Simulation summary

hybrid DFT (HSE06) predicts that the Al-vacancy pair (Al_Hf–V_O) in monoclinic hafnia (charge +2, spin 1/2, on the O site with 3 Hf at a mean 2.08 Å, about C1 symmetry, nucleus: O with 3 Hf at 2.02 to 2.21 Å, 2.56 Å from the atom with the most spin) has a smallest-magnitude principal value of the ¹⁷O hyperfine tensor of -5.72 MHz, a ¹⁷O principal hyperfine coupling constant (middle by magnitude) of -6.09 MHz, a ¹⁷O HFC principal value Aii (greatest in magnitude) of -34.1 MHz and a core contribution to the ¹⁷O Fermi contact term of 7.70 MHz.
hybrid DFT (HSE06) gives interstitial Cu in α-quartz silica (space group P3₂21) (charge 0, spin 1/2, about C2 symmetry, nucleus: O with 2 Si at 1.61 to 1.62 Å, 3.35 Å from the atom with the most spin, mean of 2 alike) (remark: this charge is never the stable one) a smallest-magnitude principal value of the ¹⁷O hyperfine tensor of -6.06 MHz, a ¹⁷O principal hyperfine coupling constant (middle by magnitude) of -6.14 MHz, a ¹⁷O HFC principal value Aii (greatest in magnitude) of -8.33 MHz and a core contribution to the ¹⁷O Fermi contact term of 0.28 MHz.
hybrid DFT (HSE06) predicts that the N vacancy in sinoite (disilicon dinitride oxide) (charge +2, spin 1/2, about C1 symmetry, nucleus: O with 2 Si at 1.59 to 1.65 Å, 1.59 Å from the atom with the most spin) (remark: this charge is never the stable one) has a smallest-magnitude principal value of the ¹⁷O hyperfine tensor of -20.3 MHz, a ¹⁷O principal hyperfine coupling constant (middle by magnitude) of -20.8 MHz, a ¹⁷O HFC principal value Aii (greatest in magnitude) of -42.4 MHz and a core contribution to the ¹⁷O Fermi contact term of 5.49 MHz.
hybrid DFT (HSE06) gives Hf on In's site next to interstitial O in InGaZnO4 (space group P2/m) (Ga and Zn ordered in rows, charge 0, spin 1/2, on the In site with 6 O at a mean 2.19 Å, about Cs symmetry, nucleus: O with 1 Zn at 1.98 Å and 3 In at 2.09 to 2.21 Å, 2.51 Å from the atom with the most spin, mean of 2 alike) (remark: this charge is never the stable one) a smallest-magnitude principal value of the ¹⁷O hyperfine tensor of -8.64 MHz, a ¹⁷O principal hyperfine coupling constant (middle by magnitude) of -8.88 MHz, a ¹⁷O HFC principal value Aii (greatest in magnitude) of -23.9 MHz and a core contribution to the ¹⁷O Fermi contact term of 3.88 MHz.
hybrid DFT (HSE06) gives interstitial N in β-Ga2O3 (space group C2/m) (charge +1, spin 1, about Cs symmetry, nucleus: O with 4 Ga at 1.89 to 2.10 Å, 2.81 Å from the atom with the most spin, mean of 2 alike) a smallest-magnitude principal value of the ¹⁷O hyperfine tensor of -2.62 MHz, a ¹⁷O principal hyperfine coupling constant (middle by magnitude) of -2.79 MHz, a ¹⁷O HFC principal value Aii (greatest in magnitude) of -9.64 MHz and a core contribution to the ¹⁷O Fermi contact term of 1.72 MHz.
hybrid DFT (HSE06) predicts that the C-vacancy pair (C_Al–V_Al) in alpha-aluminum oxide (charge +3, spin 5/2, about C1 symmetry, nucleus: O with 3 Al at 1.89 to 2.00 Å, with the most spin, mean of 3 alike) has a smallest-magnitude principal value of the ¹⁷O hyperfine tensor of 12.4 MHz, a ¹⁷O principal hyperfine coupling constant (middle by magnitude) of 13.7 MHz, a ¹⁷O HFC principal value Aii (greatest in magnitude) of -59.1 MHz and a core contribution to the ¹⁷O Fermi contact term of 20.8 MHz.
hybrid DFT (HSE06) gives the Zr vacancy in zircon (ZrSiO₄) (charge +1, spin 1/2, about C1 symmetry, nucleus: O with 1 Si at 1.70 Å and 1 Zr at 2.38 Å, with the most spin) (remark: the state is in doubt) a smallest-magnitude principal value of the ¹⁷O hyperfine tensor of 88.6 MHz, a ¹⁷O principal hyperfine coupling constant (middle by magnitude) of 92.2 MHz, a ¹⁷O HFC principal value Aii (greatest in magnitude) of -303 MHz and a core contribution to the ¹⁷O Fermi contact term of 110 MHz.
hybrid DFT (HSE06) gives Cu replacing Zr in monoclinic zirconium dioxide (space group P2₁/c) (charge +1, spin 1, about C1 symmetry, nucleus: O with 3 Zr at 2.04 to 2.19 Å, 2.85 Å from the atom with the most spin) (remark: a lower, rearranged state exists) a smallest-magnitude principal value of the ¹⁷O hyperfine tensor of 0.32 MHz, a ¹⁷O principal hyperfine coupling constant (middle by magnitude) of -0.38 MHz, a ¹⁷O HFC principal value Aii (greatest in magnitude) of -6.82 MHz and a core contribution to the ¹⁷O Fermi contact term of 1.83 MHz.
hybrid DFT (HSE06) gives a vacancy of Mg in MgO (space group Fm-3m) (charge 0, spin 1, about D4h symmetry, nucleus: O with 5 Mg at 2.14 to 2.23 Å, with the most spin, mean of 2 alike) (remark: HSE06, which gave the structure, may spread the hole too far) a smallest-magnitude principal value of the ¹⁷O hyperfine tensor of 34.9 MHz, a ¹⁷O principal hyperfine coupling constant (middle by magnitude) of 34.9 MHz, a ¹⁷O HFC principal value Aii (greatest in magnitude) of -140 MHz and a core contribution to the ¹⁷O Fermi contact term of 48.9 MHz.
hybrid DFT (HSE06) predicts that Cu on In's site in bixbyite In2O3 (space group Ia-3) (charge +1, spin 3/2, on the In site with 6 O at a mean 2.18 Å, about C1 symmetry, nucleus: O with 1 Cu at 2.02 Å and 2 In at 2.26 to 2.37 Å, 2.02 Å from the atom with the most spin) (remark: the ground state is unsure) has a smallest-magnitude principal value of the ¹⁷O hyperfine tensor of -1.68 MHz, a ¹⁷O principal hyperfine coupling constant (middle by magnitude) of 17.5 MHz, a ¹⁷O HFC principal value Aii (greatest in magnitude) of -99.0 MHz and a core contribution to the ¹⁷O Fermi contact term of 38.7 MHz.
hybrid DFT (HSE06) predicts that N on O's site next to interstitial H in HfSiO4 (space group I41/amd) (charge +1, spin 1/2, about C1 symmetry, nucleus: O with 1 Si at 1.64 Å and 2 Hf at 2.12 to 2.31 Å, 2.77 Å from the atom with the most spin) (remark: this charge is never the stable one) has a smallest-magnitude principal value of the ¹⁷O hyperfine tensor of -1.19 MHz, a ¹⁷O principal hyperfine coupling constant (middle by magnitude) of -1.35 MHz, a ¹⁷O HFC principal value Aii (greatest in magnitude) of -15.4 MHz and a core contribution to the ¹⁷O Fermi contact term of 3.67 MHz.